* HfTi2N3 (Immm): r2SCAN density of states within about 0.4 eV of the Fermi energy 0.390 states/eV per atom
* Co₂Ag (P3̄m1), Au incorporated on the Co sublattice, 25% Au: RPBE density of states within about 0.4 eV of the Fermi energy 0.967 states/eV per atom, degree of spin polarisation around EF -69.42 %, net spin magnetization integrated over the cell 5.351 μB, maximum site-projected spin moment 1.887 μB
* SrAl4 (I4/mmm), neutral Sr vacancy, 25-atom cell: AM05 density of states within about 0.4 eV of the Fermi energy 0.282 states/eV per atom
* Hf₃C₂N (I4/mmm), Zr incorporated on the Hf sublattice (next to 2 C and 4 N), 1 in 15: revTPSS density of states within about 0.4 eV of the Fermi energy 0.198 states/eV per atom
* indium metal (R3̄m), neutral interstitial B atom, 27-atom cell: PBE density of states within about 0.4 eV of the Fermi energy 0.456 states/eV per atom
* TiTaVSi6 (P2): PBE density of states within about 0.4 eV of the Fermi energy 0.317 states/eV per atom
* PdNiGeSi (Pmc2₁), Cu incorporated on the Ni sublattice, 1 in 8: r2SCAN density of states within about 0.4 eV of the Fermi energy 0.276 states/eV per atom
* MgAg₃ (I4/mmm), neutral Mg-on-Ag antisite (site 1 of 2), 32-atom cell: PBEsol density of states within about 0.4 eV of the Fermi energy 0.280 states/eV per atom
* Mg₃Sc (Pm3̄m), Pb incorporated on the Mg sublattice, 1 in 24: PBE density of states within about 0.4 eV of the Fermi energy 0.817 states/eV per atom
* TaW₂MoS₈ (P6̄m2), Te incorporated on the S sublattice (site 4 of 4), 1 in 24: TPSS density of states within about 0.4 eV of the Fermi energy 0.186 states/eV per atom
* YAl2 (Fd-3m), neutral Al vacancy, 48-atom cell: r2SCAN (remark: doubtful: the average over energy may be far from the value at the Fermi level itself, and can even change the other way) density of states within about 0.4 eV of the Fermi energy 0.504 states/eV per atom
* Ti₂NbVO₈ (C222): WC density of states within about 0.4 eV of the Fermi energy 0.372 states/eV per atom, degree of spin polarisation around EF 78.63 %, maximum site-projected spin moment 1.531 μB, energy of mixing ΔE_mix (reference states: TiVO₄ and TiNbO₄, both in space group P21) -34.77 meV per atom